Calculated properties

## tetragonal BiMgRu (P4/nmm, tetragonal)
r2SCAN results
optical reflectivity R at 450 nm: 37 %
optical reflectivity R at 550 nm: 37 %
optical reflectivity R at 633 nm: 42 %
optical reflectivity R at 650 nm: 44 %